1. MgCdZn3O5 [R3m]: PBEsol lowest ω_opt(Γ) (< 0 if imaginary) 36.57 1/cm, 300 K lattice thermal conductivity (LTC) transverse to the c axis 17.64 W/m-K, direction-averaged lattice contribution to the thermal conductivity at room temperature with every element isotopically pure 14.48 W/m-K
2. KCuC2 [P4_2/mmc, No. 131]: HSE06 lowest ω_opt(Γ) (< 0 if imaginary) 46.35 1/cm
3. BaPt2Zn2 [I4/mmm, No. 139]: r²SCAN lowest ω_opt(Γ) (< 0 if imaginary) 63.78 1/cm
4. Cd2Sc3InO8 [R-3m, No. 166], biaxially strained by -1.2% in the (0001) plane: r2SCAN+D3(BJ) lowest ω_opt(Γ) (< 0 if imaginary) 105.8 1/cm, average high-frequency dielectric constant 4.185, static refractive index n(0) averaged over directions 2.046, ne − no 0.026